Calculated properties

formula & symmetry & functional & remark & E − E(Pm ordering) [meV/atom] \\
\hline
MoFe3B4 & Cc & optPBE-vdW & doubtful: it includes the strain energy of another functional's geometry & 30.15 \\